Computed values

We ran an optimally tuned hybrid (PBE-based, with a spin-orbit correction) on Pb3Ti2O7 (I4/mmm) and found that its excess of the minimum direct energy gap over E_g as predicted by the optimally tuned hybrid is 0.27 eV.